C16H8F3I3N2 (Pc) was studied in r²SCAN+rVV10, where its calculated lowest direct bandgap including spin-orbit interaction equals 2.79 eV.